First-principles data

RPBE run on Σ9 (221)[1-10] symmetric tilt GB in fcc Cu with substitutional Pb, one Pb per 0.39 nm² of grain boundary, 0 K tensile test along the boundary normal without Poisson contraction, 80-site bicrystal, smallest width 5.1 Å, boundary separation 12 Å, strain referenced to the pristine bicrystal length, tensile positive (remark: not fully relaxed) finished: axial stress at an applied strain of 18% = 5.4 GPa
r2SCAN run on interstitial C at the Σ7 (321)[-111] symmetric tilt grain boundary in bcc W, one C per 0.38 nm² of grain boundary, 0 K tensile test along the boundary normal without Poisson contraction, 60-site bicrystal, smallest width 5.5 Å, boundary separation 13 Å, strain referenced to the pristine bicrystal length, tensile positive finished: axial stress at an applied strain of 13.5% = 27.8 GPa, axial stress at an applied strain of 15% = 29.1 GPa, axial stress at an applied strain of 18% = 25.7 GPa
RPBE run on perfect crystal of fcc Au, smallest cell, too small to slip, elongated along the normal to (111) at 0 K without lateral cell relaxation or shear, tensile stress counted positive finished: axial stress at an applied strain of 15.75% = 9.9 GPa, axial stress at an applied strain of 16.5% = 9.8 GPa, axial stress at an applied strain of 18% = 9.6 GPa, axial stress at an applied strain of 21% = 8.8 GPa, axial stress at an applied strain of 24% = 7.1 GPa
PBEsol run on the (0001) twin boundary in WC-type TaN, pulled along its normal at 0 K with the lateral lattice held, 16-site bicrystal 2.9 Å across at its narrowest with boundaries 11 Å apart, 520 eV cutoff, strain counted from the clean bicrystal's length, tension positive finished: axial stress at an applied strain of 18% = 85.4 GPa, axial stress at an applied strain of 18.75% = 84.7 GPa, axial stress at an applied strain of 19.5% = 83.7 GPa
RPBE run on Ag Σ3 (111)[1-10] symmetric tilt grain boundary (fcc), tension ⊥ GB, T = 0 K, fixed lateral cell, 12-site bicrystal, min. width 2.9 Å, GB–GB distance 14 Å, E_cut 450 eV, ε vs. clean bicrystal length, tension > 0 (remark: not fully relaxed) finished: axial stress at an applied strain of 24% = 6.0 GPa
RPBE run on perfect crystal of C11b MoSi2, smallest cell, too small to slip, elongated along the normal to (101) at 0 K without lateral cell relaxation or shear, tensile stress counted positive finished: axial stress at an applied strain of 18% = 37.6 GPa, axial stress at an applied strain of 21% = 38.4 GPa, axial stress at an applied strain of 22.5% = 38.4 GPa, axial stress at an applied strain of 23.25% = 38.4 GPa, axial stress at an applied strain of 24% = 38.3 GPa, axial stress at an applied strain of 27% = 37.7 GPa